{"compound": "AlIn3O6", "space_group": "#146", "system": "(0001)-plane biaxial strain: -3.6%", "method": "r2SCAN", "strain energy [meV per atom]": 39.21, "average in-plane normal stress (+ tensile, − compressive) [GPa]": -15.56}
{"compound": "Co2Fe2TiY", "space_group": "#44", "system": "lattice parameters set to YHfFe2Co2 values", "method": "PBE", "remark": "doubtful", "net magnetization [μB per atom]": 0.8}